Crystal, Case, Theory, Remark, Result
O interstitial near the o-Hf0.5Zr0.5O2(100)/a-SiO2 interface, "interface 2, 0.8 Å into a-SiO2, charge +2: bonded to 1 O + 1 Si, charge -2: bonded to 1 Hf + 2 Si", HISS, one site in one model; a metastable level in HSE06; not converged with the cell's size; the same calculation in HSE06 missed its lab check, "E_t − E_V (-1/-2, o-Hf0.5Zr0.5O2) 2.84 eV"
single oxygen vacancy near the interface between (100)-oriented orthorhombic Hf0.5Zr0.5O2 and the amorphous Al2O3 beneath it, "4.6 Å into the orthorhombic Hf0.5Zr0.5O2 layer from interface 2, coordinated by 1 Hf plus 2 Zr", TASK, one site in one model; a metastable level in HSE06; the same calculation in HSE06 missed its lab check, "E_t − E_V (0/-1, o-Hf0.5Zr0.5O2) 4.80 eV; E_t − E_V (-1/-2, o-Hf0.5Zr0.5O2) 4.70 eV"